Computed values

Compound	Symmetry	Case	Functional	Remark	Result
amorphous HfO$_{2}$ with 6.7 F atoms/nm²	-	surface Hf atom (bonded to 5 O and F, and to Cl of the adsorbate; 3.4 Å below the adsorbate-free surface's top heavy atom) beside intact adsorbed SiMe3Cl, θ = 0.84 nm⁻²	r2SCAN ΔSCF on r2SCAN+rVV10 geometries	its lab check passed, but had no case like this; one small patch, and a learned potential made the glass; the surface is metastable, as it has a lower form; less sure for a transition metal in a compound	ΔBE(Hf 4f7/2) vs. the substrate peak 0.69 eV; Hf 4f7/2 initial-state shift vs. the substrate line 0.64 eV; relaxation contribution to the Hf 4f7/2 chemical shift with respect to the substrate peak 0.05 eV
gaseous IrCp(PF3)	-	name: (cyclopentadienyl)(trifluorophosphine)iridium	G0W0@ωB97X-D3(BJ)//ωB97X-D3(BJ)	not checked against measurements; a ground state's spin is unsure	binding energy of occupied level 7, counted from the highest, with levels of like energy grouped 9.8 eV; binding energy of occupied level 8, counted from the highest, with levels of like energy grouped 10.1 eV; binding energy of occupied level 9, counted from the highest, with levels of like energy grouped 10.4 eV; binding energy of occupied level 10, counted from the highest, with levels of like energy grouped 10.7 eV; binding energy of occupied level 11, counted from the highest, with levels of like energy grouped 11.2 eV; binding energy of occupied level 12, counted from the highest, with levels of like energy grouped 12.9 eV
Ti adatom on bare GaAs(110)	-	-	HSE06//r2SCAN+rVV10	the same calculation in r2SCAN+rVV10 missed its lab check on barriers; the adatom is metastable, as it's lower once it enters or rearranges the surface; it may sink or react before it hops; it lies within the top layers, so is no ordinary adatom; functionals disagree on its spin	minimum activation energy for surface diffusion by hopping 0.617 eV; E$_{d}$ (hopping, second easiest direction) 1.189 eV
MgO	Fm$\bar{3}$m	Ni substituting for Mg, charge -1, spin 1/2, about D2h symmetry, nucleus: Ni with 6 O at 2.15 to 2.26 Å, part of the defect and with the most spin	r2SCAN on HSE06 geometries	transition-metal guests' couplings missed their lab check; much of the isotropic part may be the PAW potential's error; the orbital term is left out, and may be large	Fermi contact term for ⁶¹Ni 58.4 MHz
monoclinic O$_{2}$Zr	-	pair made of Y substituting for Zr and Ti substituting for Zr, charge 0, spin 1/2, about C1 symmetry, nucleus: O with 3 Zr at 2.18 to 2.22 Å and 1 O at 2.33 Å, with the most spin	HSE06	a lower, rearranged state exists	site-projected net spin of p character (PAW sphere) 0.601 electrons
bare TiN(111), ending in Ti	-	recoil ejection of N from the surface, T = 0 K, cell area A = 0.93 nm², E$_{recoil}$ = 9.892 eV, outward and ⊥ surface, N bound to 6 substrate Ti atoms, height −1.14 Å relative to the topmost atom, single trajectory	r2SCAN molecular dynamics	-	potential energy change ΔV at 4.73 fs along the trajectory 1.44 eV; potential energy change ΔV at 10.02 fs along the trajectory 2.81 eV; potential energy change ΔV at 14.6 fs along the trajectory 1.76 eV; potential energy change ΔV at 19.8 fs along the trajectory 1.43 eV; potential energy change ΔV at 24.27 fs along the trajectory 3.07 eV; potential energy change ΔV at 30.63 fs along the trajectory 5.64 eV
4H-CSi	-	vanadium substituting for Si, 4H polytype, charge 0, spin 1/2, on the quasi-cubic site of Si, about Cs symmetry, nucleus: Si with 4 C at 1.87 to 1.90 Å, 3.13 Å from the atom with the most spin, mean of 4 alike	HSE06	the isotropic part lacks core polarization	smallest-magnitude principal value of the ²⁹Si hyperfine tensor -21.5 MHz; intermediate-magnitude principal value of the ²⁹Si hyperfine tensor -21.8 MHz; ²⁹Si A-tensor eigenvalue of greatest magnitude -26.4 MHz
amorphous InGaZnO4 of low density (5.24 g/cm³)	-	In atom (bonded to 5 O; 3.95 Å from the defect) at an O vacancy holding one H (charge -1; as H on metal; the missing O was bonded to 2 In and 1 Zn; nearest metals In at 1.5 Å, In at 1.8 Å, Zn at 2.1 Å, Ga at 3.3 Å and Zn at 3.5 Å)	HSE06 on r2SCAN geometries	such values missed their lab check, which had only other elements; a learned potential made the glass; it may ionize in a larger cell; metals trap two of the electrons, and in HSE06 such forms are almost never as stable as charge +1	C_Q (e²qQ/h) of ¹¹⁵In -350 MHz
Si(110) topped by SiO$_{2}$ and then HfO$_{2}$	-	Si dangling bond (backed by three Si, a centre of the Pb family) with added F near the interface, 0.9 Å deep in Si, interface 1, top SiO$_{2}$/Si(110) interface	r2SCAN	one site in one model; shallow levels aren't counted; a lower structure may be missing	q for all E$_{F}$ within the Si band gap 0.00 e
reaction Co(tmeda)Cl2(g) + SiH4(g) → Co(s) + CH3N(CH3)CHCHN(CH3)CH3(g) + SiCl2(g) + 3 H2(g)	-	tmeda: tetramethylethylenediamine	RPBE//rev-vdW-DF2	this method missed its lab check, putting depositions too far uphill	ZPE-uncorrected reaction energy (electronic energies only) 1.30 eV; Gibbs free energy change at 200 °C for gaseous reactants and products each at 1 bar -1.05 eV; Gibbs free energy change at 300 °C for gaseous reactants and products each at 1 bar -1.46 eV; Gibbs free energy change at 400 °C for gaseous reactants and products each at 1 bar -1.87 eV
NbP	I4$_{1}$md	substrate-free layer, 1.84 nm thick, parallel to the (100) plane, number of atomic layers: 11, T: 300 K, transport axis: [001]	RPBE on rescaled r2SCAN geometries	not checked against measurements; functionals differ widely on its moments; very sensitive to the Fermi level; another spin state competes	ballistic electrical conductance per unit width with a rigid -0.2 eV shift of the Fermi level 2.32 G₀/nm; ballistic electrical conductance per unit width with a rigid -0.1 eV shift of the Fermi level 2.40 G₀/nm; ballistic electrical conductance per unit width with a rigid +0.1 eV shift of the Fermi level 2.65 G₀/nm; ballistic electrical conductance per unit width with a rigid +0.2 eV shift of the Fermi level 3.72 G₀/nm
Pt adatom on monolayer MoS$_{2}$, biaxial tensile strain ε = 1.5%, single-adatom limit	-	-	r2SCAN+rVV10	-	shortest distance to an S atom at the transition state of the lowest-barrier hop 2.24 Å; perpendicular height at the transition state for the most favourable hop, referenced to the clean surface's highest atom 1.38 Å; q$_{Bader}$ at the saddle point of the easiest hop 0.12 e; magnitude of the Hirshfeld atomic spin population N↑ − N↓ of the adatom at the easiest hop's saddle point 0.00 μB
α-quartz O$_{2}$Si	-	pair made of Zr substituting for Si and C substituting for Si, charge -1, spin 1/2, about C1 symmetry, nucleus: Si with 4 O at 1.60 to 1.62 Å, 2.54 Å from the atom with the most spin	PBEsol on HSE06 geometries	a lower, rearranged state exists	Voronoi spin population of the atom 0.004 electrons
gaseous MoCl5(hmds)	-	name: (bis(trimethylsilyl)amido)pentachloromolybdenum	PBE0-D3(BJ)//ωB97X-D3(BJ)	not checked against measurements	electron affinity at the fixed neutral geometry 3.53 eV; adiabatic electron affinity (AEA) 4.14 eV; VDE (anion) 4.29 eV
gas-phase abstraction Mo(PhMe)2 + OH → Mo(cyclo[C(CH2)CHCHCHCHCH])(PhMe) + H2O	-	-	ωB97X-D3(BJ)	-	activation entropy ΔS‡ at 298 K and 1 bar for the doublet pathway from isolated reactants -139.3 J/(mol K); ZPVE term in the enthalpy barrier for the doublet channel with respect to infinitely separated reactants -1.1 kJ/mol
MoCl$_{5}$/fluorinated rutile-TiO$_{2}$(110) (F_t 5.2 nm⁻², F_br 5.2 nm⁻²)	-	molecular adsorption, coverage 0.87 nm⁻²	rev-vdW-DF2//r2SCAN+rVV10	not checked against measurements; the gap nearly closes, so it's sensitive to the cell and method; depends on the slab's thickness; the surface is metastable, as it has a lower form	electronic adsorption energy ΔE$_{ads}$, exothermic negative -0.67 eV
oxygen vacancy with 2 incorporated hydrogen atoms near the interface of amorphous HfO$_{2}$ on amorphous SiO$_{2}$	-	5.5 angstroms inside the SiO$_{2}$ (amorphous) from interface 1	HSE06	one site in one model	net spin moment of the cell at charge 0 0.00 μB
CH$_{3}$OH* → CH$_{3}$O* + H* on Rh(111) precovered with 11.9 F/nm²	-	in-plane cell area 1.01 nm²	rev-vdW-DF2	-	r(O···H) of the scissile bond in the transition structure 1.69 Å; modulus of the imaginary harmonic frequency of the transition structure on a rigid slab 550 cm-1; net Bader charge on the adsorbate in the activated complex 0.03 e; ΔZPE‡ (forward) -0.22 eV
a-In–Ga–Zn–O with cation ratio In:Ga:Zn = 2:3:1	-	O atom (bonded to 1 In, 1 Ga and 1 Zn; 3.05 Å from the defect) at interstitial H (charge -1; as a hydroxyl; nearest metals Ga at 2.6 Å, Ga at 2.6 Å, Ga at 2.8 Å, Ga at 3.4 Å and Zn at 3.4 Å)	r2SCAN	such values missed their lab check; a learned potential made the glass; it may ionize in a larger cell; metals trap two of the electrons, and in HSE06 such forms are almost never as stable as charge +1	oxygen-17 quadrupolar coupling C_Q 4.92 MHz; quadrupole asymmetry parameter η 0.48
h-BN	P63/mmc	C on B's site next to O on N's site, at the measured lattice, charge 0	r2SCAN	-	B Bader charge (one atom, 3.3 Å from the defect center) 2.21 e; B Bader charge (one atom, 3.4 Å from the defect center) 2.23 e; B Bader charge (one atom, 3.6 Å from the defect center) 2.22 e
O vacancy in amorphous Sn–Zn–O with a cation ratio Sn:Zn of 2:1	-	-	r2SCAN	a learned potential made the glass; not checked against measurements	σ$_{sites}$ of the minimum single-hop vacancy hopping barrier, q = +2 0.34 eV
indium zinc oxide (amorphous, 1 In per 2 Zn)	-	In atom (bonded to 6 O; 3.30 Å from the defect) at an O vacancy holding two H (charge +2; as one H on metal and a hydroxyl; the missing O was bonded to 2 In and 2 Zn; nearest metals Zn at 1.9 Å, In at 2.4 Å, Zn at 2.7 Å, In at 2.7 Å and Zn at 3.1 Å)	HSE06 on r2SCAN geometries	such values missed their lab check, which had only other elements; a learned potential made the glass	C_Q (e²qQ/h) of ¹¹⁵In 183 MHz
zinc-blende SeZn	F$\bar{4}$3m	P substituting for Se, most stable geometry for each charge state	r2SCAN	not checked against measurements	diagonal component of the isotropic elastic dipole tensor, P$_{11}$ = P$_{22}$ = P$_{33}$ (charge state -1, E$_{F}$ at VBM, positive for lattice expansion) -2.3 eV
NTa$_{2}$	P$\bar{3}$m1	substrate-free layer, 3.92 nm thick, parallel to the (0001) plane, atomic layers: 24, termination: Ta on N (both surfaces), as-cut outer layer spacing: 1.26 Å	PBEsol on rescaled r2SCAN geometries	this method missed its lab check on elements' work functions	WF 4.98 eV